rhombohedral TbH2Br (0001) surface (space group R-3m) by band alignment (HSE06, as a correction to r2SCAN+rVV10) (remark: 4f levels left out) -> minimum band offset relative to GaAs (HSE06) 0.33 eV, HSE06 hole injection barrier from GaAs at the lowest-energy surface 0.33 eV, HSE06 conduction band offset relative to GaAs for the most stable surface 0.61 eV